We ran PBEsol on InGaO3 in R32 and found that its formation enthalpy is -1.77 eV/atom.
When tin substituting for titanium (site 2 of 3) in Ti$_3$HfO$_8$ in P2, monoclinic (on 1 of 6 sublattice sites) is calculated with PBEsol, the substitution energy is 4.22 eV.
When a neutral Al vacancy (next to 1 As and 3 P) in Al2PAs in R3m (28-atom cell, from the pure elements) is calculated with PBEsol (remark: doubtful), the ΔE$_f$ is 4.93 eV.
When SnCu$_3$ in P6$_3$/mmc, hexagonal is calculated with PBE, the DOS near E$_F$ (about ±0.4 eV) is 0.268 states/eV per atom.
When a two-dimensional (2D) nanosheet of In$_2$SeS in P3m1, trigonal (2 layers thick) is calculated with WC, the calculated bandgap energy is 1.17 eV.
When In5N4As in Imm2 is calculated with PBE, the lattice parameter a is 3.661 Å, the lattice parameter b is 18.80 Å, the c is 5.276 Å, the calculated density is 6.450 g cm⁻³, the average nearest-neighbor distance is 2.237 Å and the shortest nearest-neighbor distance is 2.179 Å.
We ran r2SCAN on Sn$_6$SiGe$_3$ in Pm, monoclinic and found that its enthalpy of mixing ΔH$_{mix}$ from the Cm end members Sn$_3$Ge$_2$ and Sn$_3$Si$_2$ is 1.827 meV atom⁻¹.
We ran PBE on the (111) surface of MoIr3 in Pm-3m (6.7 Å film) and found that its DOS near E$_F$ (about ±0.2 eV) is 0.672 states/eV per atom.
We ran PBEsol on the (100) surface of GaPO4 in I-4 (9.9 Å film) and found that its ionisation energy is 8.52 eV.
When a neutral carbon-site vacancy (site 4 of 6) in SnSiC$_2$ in P3m1, trigonal (36-atom supercell) is calculated with r2SCAN (remark: doubtful), the net spin magnetisation per cell is 0.124 μ_B and the largest on-site spin moment is 0.048 μ_B.
We ran PBEsol on the (11-20) surface of In3Ga2As5 in Cm (4.2 Å film) and found that its ionisation energy is 5.18 eV.
We ran PBEsol on the (001) surface of GeSiO4 in P21/c (7.0 Å film) and found that its γ$_{surf}$ is 1.80 J/m².
When O substituting for N (next to 3 Ge and 1 Sn) in SnGe2N4 in Imma (1 in 16) is calculated with r2SCAN (remark: doubtful: it includes the strain energy of another functional's geometry), the substitution energy is -1.75 eV.
We ran PW91 on a neutral indium-site vacancy (site 2 of 5) in AlIn$_5$P$_6$ in P1, triclinic (24-atom cell, μ$_i$ = μ$_i$(pure element)) (remark: doubtful: it includes the strain energy of another functional's geometry) and found that its ΔE$_f$ is 3.62 eV.
When Cd$_5$S$_2$Se$_2$Te in I$\bar{4}$m2, tetragonal is calculated with r2SCAN, the volume is 28.6 Å^3/atom.
We ran r2SCAN on a sheet of O1-NiO2 in P-3m1 (4 layers) and found that its m$_e$* is 0.80 mₑ.
When Ru$_2$CeSi$_2$ (100) in I4/mmm, tetragonal (6.2-Å-thick slab) is calculated with PBEsol, the vacuum work function is 4.19 eV.
When In$_5$P$_4$As (100) in Imm2, orthorhombic (4.2-Å-thick slab) is calculated with PBEsol (remark: doubtful: it includes the strain energy of another functional's geometry), the γ$_{surf}$ is 0.56 J/m².
When AlBNAs (11$\bar{2}$0) in R3m, rhombohedral (6.5-Å-thick slab) is calculated with PBEsol, the average nearest-neighbor distance is 1.718 Å, the distance between the top and bottom atomic planes of the slab is 5.608 Å and the shortest nearest-neighbor distance is 1.419 Å.
We ran PBE on NbTl$_3$Se$_4$ in I$\bar{4}$3m, cubic and found that its volume is 32.5 Å^3/atom.
When GaNiTi (10$\bar{1}$0) in P$\bar{6}$2m, hexagonal (5.8-Å-thick slab) is calculated with PBEsol, the γ$_{surf}$ is 2.46 J/m².
We ran HSE06@PBE on β-Ge$_3$N$_4$ (0001) (6.2-Å-thick slab) and found that its ionisation energy is 7.01 eV.
When the (001) surface of CoCu in Pmmn (15.0 Å film) is calculated with PET-OMat-S (machine-learned potential), the γ$_{surf}$ is 1.80 J/m².
We ran PET-OMat-S (machine-learned potential) on AlTiN$_2$ in P3m1, trigonal and found that its VRH shear modulus G is 97.47 GPa, its Young's modulus E in the Hill approximation is 249.8 GPa, its elastic constant C$_{11}$ is 344.0 GPa, its elastic constant C$_{12}$ is 115.5 GPa, its elastic constant C$_{13}$ is 114.8 GPa and its elastic constant C$_{33}$ is 337.4 GPa. As measured, Ti0.5Al0.5N (alloy) has a Young's modulus of 450 GPa (film, approximate, sputtered coating, residual stress -1.5 GPa).
We ran PBE on a slab model of the (010) surface of RhSi (roughly 9 Å in thickness, outermost Rh sites occupied by Ni) and found that its DOS near E$_F$ (about ±0.2 eV) is 0.335 states/eV per atom.
We ran MACE-MPA-0 (machine-learned potential) on Sn$_4$CuAu$_3$ in C2/m, monoclinic (remark: without LO-TO splitting) and found that its top zone-centre optical mode is 179 cm^-1.
We ran LDA on m-ZrO$_2$ (001) (5.2-Å-thick slab) and found that its EA is 3.54 eV. When ZrO2 (phase not stated) is measured, the electron affinity is 2.5 eV.
When AlI3O9 in P63 is calculated with LDA, the calculated bandgap energy is 3.01 eV.
We ran PBEsol on delta′-NbN (10$\bar{1}$0) in P6$_3$/mmc, hexagonal (5.0-Å-thick slab) and found that its vacuum work function is 4.33 eV. When NbN (phase not stated) is measured, the work function is 3.92 eV.
We ran optB88-vdW on D022 Al$_3$Nb (100) (5.7-Å-thick slab) (remark: doubtful: it includes the strain energy of another functional's geometry) and found that its γ$_{surf}$ is 2.07 J/m².
When zincblende SnGe (110) (H-terminated 8.6 Å slab) is calculated with r2SCAN, the EA is 3.62 eV.
We ran PET-OMat-S (machine-learned potential) on GaBAs$_2$ (11$\bar{2}$0) in R3m, rhombohedral (7.5-Å-thick slab) and found that its γ$_{surf}$ is 0.43 J/m².